Calculated properties

Calculations on InScSiGeO7 (P1) (+2.4% biaxial strain in the (001) plane) with revPBE yield a CBM effective mass of 0.44 m₀.